DFT results

RPBE//rev-vdW-DF2 run on the reaction Ru(C2H5)Cp(CO)2* → Ru(CH3CH)Cp(CO)2* + H* on Ru(0001) precovered with 7.5 NH per nm², 1.59 nm² cell (remark: the layer has a lower arrangement that the search missed; only an estimate, as no saddle converged) finished: energy of the transition state relative to the gas-phase reactant = 1.96 eV, energy of the transition state less that on the clean surface, both relative to the gas = 1.84 eV
r2SCAN+rVV10//rev-vdW-DF2 run on bond-breaking step CH3CH(CH3)OH* → CH3CH(CH2)OH* + H* on chlorine-precovered molybdenum (110), 8.0 Cl nm⁻², slab area 1.12 × 10⁻¹⁴ cm² per cell (remark: the same calculation in rev-vdW-DF2 missed its lab check on clean surfaces' barriers; the barrier may be too high, as the path starts above the reactants' lowest state; the layer rearranges into a higher form than its reference, and a lower one may exist) finished: energy of the transition state relative to the gas-phase reactant = 1.06 eV, energy of the transition state less that on the clean surface, both relative to the gas = 1.56 eV
r2SCAN+rVV10//rev-vdW-DF2 run on the reaction Rh(MeCp)(chd)* → Rh(cyclo[CH2CHCHCHCHCH])(MeCp)* + H* on Rh(111) precovered with 7.6 O per nm², 1.57 nm² cell, chd: 1,3-cyclohexadiene (remark: the same calculation in rev-vdW-DF2 missed its lab check on clean surfaces' barriers; the layer has a lower arrangement that the search missed; the layer rearranges into a higher form than its reference, and a lower one may exist; the search may have missed a lower arrangement of the layer; any barrier to entering the layer is left out; the slab's lower magnetic state isn't used) finished: energy of the transition state relative to the gas-phase reactant = -0.76 eV